Computed values

Crystal  Symmetry  Theory  ρ_calc [g/cm3]  Energy relative to competing phases [meV atom⁻¹]  Energy of cohesion [eV atom⁻¹]  Density of states at the Fermi energy [per eV per atom]
Hg2Ta3S6  Amm2  r2SCAN+rVV10  7.46  35  5.05  0.48
Pt₄Zn₂Si  P4/mmm, #123  DFT (r2SCAN)  15.07  46  4.98  0.22